| crystal | space group | case | method | remark | CBM effective mass [m0] | lab value |
|---|---|---|---|---|---|---|
| Al2AsP | Cm | +1.6% biaxial strain in the (001) plane | PBE | doubtful | 0.33 | - |
| CdH2PbSn | P3m1 | - | r²SCAN | - | 0.80 | - |
| KLaTi2O6 | Pmm2 | +1.8% shear strain between [001] and [010] | PBE | - | 0.59 | - |
| α-elemental boron | - | -1.6% biaxial strain in the (10-10) plane | LDA | - | 2.27 | unstrained B (β-rhombohedral, R-3m): electron mass 4.5 m_e |